Calculated properties

Within DFT-r2SCAN, tetragonal lanthanum platinum gallium germanide LaPtGa₂Ge in I4mm, #107 (remark: metallic, and in good metals electrons carry most of the heat) is found to have a bulk over shear modulus of 2.10, a longitudinal sound speed of 4.19 km/s, a transverse sound speed of 2.26 km/s, a mean sound speed of 2.53 km/s, a Debye temperature of 276 K and a minimum lattice thermal conductivity of 0.66 W/(m K).

rhombohedral Zr-Pd-Au compound Zr₂Pd₃Au₃ in R32, #155 was studied in DFT-r2SCAN (remark: metallic, and in good metals electrons carry most of the heat), where its bulk over shear modulus equals 5.75, its longitudinal sound speed equals 4.01 km/s, its transverse sound speed equals 1.51 km/s, its mean sound speed equals 1.71 km/s, its Debye temperature equals 196 K and its minimum lattice thermal conductivity equals 0.58 W/(m K).

Within DFT-r2SCAN, orthorhombic Mo-Ir compound MoIr₂ in Pnma, #62 (remark: metallic, and in good metals electrons carry most of the heat) is found to have a bulk over shear modulus of 1.76, a longitudinal sound speed of 5.81 km/s, a transverse sound speed of 3.30 km/s, a mean sound speed of 3.67 km/s, a Debye temperature of 448 K and a minimum lattice thermal conductivity of 1.2 W/(m K).

Sr3Co2RhO9 in C2 was studied in r²SCAN+U, where its bulk over shear modulus equals 2.77, its longitudinal sound speed equals 6.04 km/s, its transverse sound speed equals 2.98 km/s, its mean sound speed equals 3.35 km/s, its Debye temperature equals 436 K and its minimum lattice thermal conductivity equals 1.3 W/(m K).

Within DFT-r2SCAN, SrNiAuGa2 in P4/nmm (remark: metallic, and in good metals electrons carry most of the heat) is found to have a bulk over shear modulus of 3.38, a longitudinal sound speed of 3.69 km/s, a transverse sound speed of 1.70 km/s, a mean sound speed of 1.91 km/s, a Debye temperature of 211 K and a minimum lattice thermal conductivity of 0.54 W/(m K).

Within DFT-r2SCAN, hexagonal manganese cobalt gallium nitride Mn₄CoGaN₂ in P6̄m2, #187 (remark: metallic, and in good metals electrons carry most of the heat) is found to have a bulk over shear modulus of 1.39, a longitudinal sound speed of 5.49 km/s, a transverse sound speed of 3.33 km/s, a mean sound speed of 3.68 km/s, a Debye temperature of 486 K and a minimum lattice thermal conductivity of 1.3 W/(m K).

Within DFT-r2SCAN, La2Zn4GaSi3 in P-4m2 (remark: metallic, and in good metals electrons carry most of the heat) is found to have a bulk over shear modulus of 1.72, a longitudinal sound speed of 4.99 km/s, a transverse sound speed of 2.85 km/s, a mean sound speed of 3.17 km/s, a Debye temperature of 354 K and a minimum lattice thermal conductivity of 0.84 W/(m K).

orthorhombic yttrium nickel silicide YNi₅Si₂ in Immm, #71 was studied in DFT-r2SCAN (remark: metallic, and in good metals electrons carry most of the heat), where its bulk over shear modulus equals 2.05, its longitudinal sound speed equals 6.26 km/s, its transverse sound speed equals 3.41 km/s, its mean sound speed equals 3.80 km/s, its Debye temperature equals 480 K and its minimum lattice thermal conductivity equals 1.3 W/(m K).